First-principles data

Within Meep, on r2SCAN, HfMn₂ (P6₃/mmc) is found to have a wire-grid extinction ratio (ER) at λ = 365 nm of 30.4 dB and a wire grid polarizer transmission (365 nm) of 66 %.

Within Meep, on r2SCAN with the gap of HSE06, Bi₂O₂Te (I4/mmm) is found to have a wire-grid extinction ratio (ER) at λ = 365 nm of 45.9 dB and a wire grid polarizer transmission (365 nm) of 60 %.

Within Meep, on r2SCAN, LiFe₆Ge₄ (R3̄m) is found to have a wire-grid extinction ratio (ER) at λ = 365 nm of 29.5 dB and a wire grid polarizer transmission (365 nm) of 65 %.

Within Meep, on r2SCAN, stannite Cu₂HgSnSe₄ (I4̄2m) is found to have a wire-grid extinction ratio (ER) at λ = 365 nm of 18.1 dB and a wire grid polarizer transmission (365 nm) of 71 %.

Within Meep, on r2SCAN, Cu₂GeTeSe₂ (Imm2) is found to have a wire-grid extinction ratio (ER) at λ = 365 nm of 20.8 dB and a wire grid polarizer transmission (365 nm) of 69 %.

AgSn2Te3 (Immm) was studied in Meep, on r2SCAN, where its wire-grid extinction ratio (ER) at λ = 365 nm equals 29.3 dB and its wire grid polarizer transmission (365 nm) equals 73 %.

LiTi₃O₆ (C2/m) was studied in Meep, on r2SCAN, where its wire-grid extinction ratio (ER) at λ = 365 nm equals 1.8 dB and its wire grid polarizer transmission (365 nm) equals 93 %.

Sc₅SiSe₄ (I4/m) was studied in Meep, on r2SCAN, where its wire-grid extinction ratio (ER) at λ = 365 nm equals 16.9 dB and its wire grid polarizer transmission (365 nm) equals 67 %.